Calculated properties

Ga2SnGeS6 (Fdd2) by DD-RSH-CAM with spin-orbit coupling -> offset of the lowest direct gap above the band gap calculated with DD-RSH-CAM 0.00 eV
ordered AgGaTe₁.₅S₀.₅ (C2, No. 5) by DD-RSH-CAM with spin-orbit coupling -> offset of the lowest direct gap above the band gap calculated with DD-RSH-CAM 0.00 eV
Mg₂TeO₅ (Cmcm, No. 63) by DD-RSH-CAM with spin-orbit coupling -> offset of the lowest direct gap above the band gap calculated with DD-RSH-CAM 0.00 eV
LiCaPaF₈ (I4̄, No. 82) by DD-RSH-CAM with spin-orbit coupling -> offset of the lowest direct gap above the band gap calculated with DD-RSH-CAM 0.01 eV